DFT results

* amorphous SiO2 surface bearing 4.1 OH groups per nm², reaction O-H* + MoO2Cl2 → O-MoO2Cl* + HCl at a full inhibitor layer of aniline (bound by aniline + OH* → C6H6N* + H2O; 3.4 per nm²), less one molecule per cell,, in-plane cell area 1.45 nm², pressure of the gas 10 Pa: transition-state theory on r2SCAN+rVV10 (remark: not checked against measurements; one patch of a glass that a learned potential made; the slab has a lower form; with estimated vibrations) activation energy for reaction out of the adsorbed state from the Arrhenius equation at 400 °C 0.99 eV, log10(A / s⁻¹) for the reaction from the adsorbed state at 400 °C 13.2, log k (base 10, k in s⁻¹) for the surface reaction from the adsorbed state at 400 °C 5.8, log10 of the rate constant of the reverse reaction in s⁻¹ at 400 °C 10.1, log10 of the reaction probability per surface collision at 400 °C -6.9
* a-Si3N4 (F: 4.3 nm⁻², NH: 4.3 nm⁻²), reaction N-H* + Hf(NMe2)4 → N-Hf(NMe2)3* + HNMe2 (Hf(NMe2)4 = tetrakis(dimethylamido)hafnium), in-plane cell area 1.16 nm², pressure of the gas 10 Pa: transition-state theory on r2SCAN+rVV10 (remark: this method missed its lab check on sticking probabilities; crowded by its periodic images; its edge-sharing tetrahedra may be unusually reactive; one patch of a glass that a learned potential made; the slab has a lower form; with estimated vibrations) activation energy for reaction out of the adsorbed state from the Arrhenius equation at 250 °C 0.45 eV, log10(A / s⁻¹) for the reaction from the adsorbed state at 250 °C 12.0, log k (base 10, k in s⁻¹) for the surface reaction from the adsorbed state at 250 °C 7.6, log10 of the rate constant of the reverse reaction in s⁻¹ at 250 °C 3.7, log10 of the reaction probability per surface collision at 250 °C -2.4
* amorphous HfO2 surface bearing 6.7 OH groups per nm², reaction [C4H10O3P]H* + HfI4 → [C4H10O3P]HfI3* + HI at a full inhibitor layer of butylphosphonic acid (bound by BuPO3H2 + OH* → PC4H10O3* + H2O; 3.3 per nm²), in-plane cell area 1.19 nm², pressure of the gas 10 Pa: transition-state theory on r2SCAN+rVV10 (remark: not checked against measurements; from a constrained structure, not a true saddle; one patch of a glass that a learned potential made; the top may be a constrained point on the way into the layer; with estimated vibrations) activation energy for reaction out of the adsorbed state from the Arrhenius equation at 250 °C 0.27 eV, log10(A / s⁻¹) for the reaction from the adsorbed state at 250 °C 12.1, log k (base 10, k in s⁻¹) for the surface reaction from the adsorbed state at 250 °C 9.5, log10 of the rate constant of the reverse reaction in s⁻¹ at 250 °C 7.0, log10 of the reaction probability per surface collision at 250 °C -3.5
* clean W(110), reaction toluidine → C7H8N* + H* (by C-H scission; toluidine = p-toluidine), in-plane cell area 1.13 nm², pressure of the gas 10 Pa: transition-state theory on optB88-vdW//r2SCAN+rVV10 (remark: r2SCAN+rVV10 missed its lab check on sticking probabilities) activation energy for reaction out of the adsorbed state from the Arrhenius equation at 250 °C 0.59 eV, log k (base 10, k in s⁻¹) for the surface reaction from the adsorbed state at 250 °C 7.0, log10 of the rate constant of the reverse reaction in s⁻¹ at 250 °C 1.6, log10 of the reaction probability per surface collision at 250 °C 0.0
* clean Ru(0001), reaction Ru(EtCp)(dmpd) → C14H19Ru* + H* (by C-H scission; Ru(EtCp)(dmpd) = (2,4-dimethylpentadienyl)(ethylcyclopentadienyl)ruthenium) at a full inhibitor layer of bis(dimethylamino)dimethylsilane (bound by SiMe2(NMe2)2 → SiC6H17N2* + ½ H2; 1.9 per nm²), less one molecule per cell,, in-plane cell area 1.57 nm², pressure of the gas 10 Pa: transition-state theory on optB88-vdW//r2SCAN+rVV10 (remark: not checked against measurements; an unconfirmed saddle; with estimated vibrations) activation energy for reaction out of the adsorbed state from the Arrhenius equation at 250 °C 0.54 eV, log k (base 10, k in s⁻¹) for the surface reaction from the adsorbed state at 250 °C 8.8, log10 of the rate constant of the reverse reaction in s⁻¹ at 250 °C 5.5, log10 of the reaction probability per surface collision at 250 °C 0.0
* fluorine-functionalized amorphous Al2O3 at a coverage of 7.2 F/nm², reaction HfCl4 → HfCl3* + Cl*, in-plane cell area 1.11 nm², pressure of the gas 10 Pa: transition-state theory on ωB97M-V//r2SCAN+rVV10 (remark: r2SCAN+rVV10 missed its lab check on sticking probabilities; an unconfirmed saddle; includes a rearrangement of the surface; one patch of a glass that a learned potential made; the slab has a lower form; with estimated vibrations) activation energy for reaction out of the adsorbed state from the Arrhenius equation at 250 °C 0.28 eV, log k (base 10, k in s⁻¹) for the surface reaction from the adsorbed state at 250 °C 10.3, base-10 logarithm of the per-site forward rate in s⁻¹ at 250 °C, assuming no reverse reaction 4.1